First-principles data

[DFT-PBEsol] ZnPd2Y3 [P4/mmm, tetragonal], Pd-site Co (Co(Pd)), 1 of 8 replaced: substitutional energy = 1.6 eV
[DFT-r2SCAN] Zn6SSe5 [R3, rhombohedral], Zn-site Cd (Cd(Zn)) (site 4 of 4), 1 of 24 replaced: unit-cell edge length a = 6.895 angstrom, cell length c = 19.61 angstrom, average nearest-neighbor distance at the 4-coordinate dopant site = 2.607 angstrom, volumetric strain based on volume per atom = 1.021 %
[DFT (LDA)] Co6SrS8 [R-3, rhombohedral], neutral Co monovacancy (V(Co)), 30-atom simulation cell (remark: doubtful: the average over energy may be far from the value at the Fermi level itself, and can even change the other way): DOS within ~0.4 eV of EF = 0.690 states/eV per atom
[DFT-r2SCAN] Ag2PdY3 [P-3m1, trigonal], (11-20)-oriented surface, thickness t = 5.0 Å: E_surf = 1.0 J/m2
[DFT-r2SCAN] Sn2Hg2Ag3CuS4Se4 [P1, triclinic]: crystallographic density Dx = 5.996 g cm⁻³, average nearest-neighbor distance = 2.460 angstrom, unit-cell edge length a = 7.333 angstrom, unit-cell edge length b = 7.351 angstrom, cell length c = 8.088 angstrom, mean Cu–neighbor distance (4 nearest neighbors) = 2.387 angstrom
[DFT-HSE06] CuRh9Ti2 [P4/mmm, tetragonal], neutral Ti monovacancy (V(Ti)), 48-atom cell, chemical potentials of the pure elements (remark: doubtful: it includes the strain energy of another functional's geometry): formation energy E_f = 5.4 eV
[PET-OMat-S (machine-learned potential)] OsPuB2 [Pnma, orthorhombic], Pu-site Ta (Ta(Pu)), 1 of 8 replaced: substitutional energy = 0.6 eV
[HSE12] ordered Hf0.6Ti0.4SSe [Cm, monoclinic]: calculated band gap = 0.9 eV
[DFT (LDA)] ordered AlP0.25As0.75 [P-4m2, tetragonal]: calculated widest gap in the density of states around EF = 1.249 eV, calculated E_LUMO − E_HOMO = 1.249 eV
[DFT-r2SCAN] Pt3TiSe8 [P-3m1, trigonal], neutral Se monovacancy (V(Se)) (site 2 of 4), 36-atom cell, chemical potentials of the pure elements (remark: doubtful: it includes the strain energy of another functional's geometry): formation energy E_f = 1.7 eV
[DFT (LDA)] ReB2-type WB2 (remark: doubtful: it includes the strain energy of another functional's geometry): formation energy from the elements = -0.4 eV atom⁻¹
[DFT-PBEsol] CoCu2Ba2O2S2 [I4/mmm, tetragonal]: cell volume per atom = 16 A^3/atom